Calculated properties

Pb$_{2}$MnHgO$_{4}$ in P4/mmm, at 2.5 GPa | RPBE | magnetic moment 0.00 μB per atom
Fe$_{3}$HgC in Pm$\bar{3}$m | LDA (VWN) | magnetic moment 0.88 μB per atom